compound, symmetry, case, method, remark, result
triclinic GaZrO₄, P1, -, DFT (r2SCAN), -, theoretical smallest direct gap 1.59 eV
rhombohedral Co₃Ni₃Cu, R3̄m, -, DFT (r2SCAN), -, mean atomic volume 11 Å³/atom
tetragonal ScCo₂Pt, P4mm, -, DFT (r2SCAN), the magnetic order is undecided, largest local moment 1.97 Bohr magnetons; μ_0M_s 0.70 T; unsigned degree of spin polarisation at EF 39 %; E(lowest non-FM order) − E(FM) 0.0 meV per magnetic atom
trigonal MgIBr(112̄0) slab, P3m1, -, r2SCAN+rVV10, -, surface energy γ 0.3 J/m2
orthorhombic MnFe(010) slab, Pmmn, -, DFT (r2SCAN), -, surface energy γ 2.2 J/m2
triclinic Ba₂SrFeN₃, P1̄, -, DFT (r2SCAN), -, ΔEf -0.8 eV per atom
tetragonal Fe₄Ni₂Pt, P4/mmm, -, DFT (r2SCAN), -, energy above the lowest-energy combination of other phases 19 meV atom⁻¹
monoclinic TiTa₂O₇, P2₁/c, NM calculation, r2SCAN+rVV10, -, density ρ 7.64 g cm⁻³; E_coh 7.35 eV per atom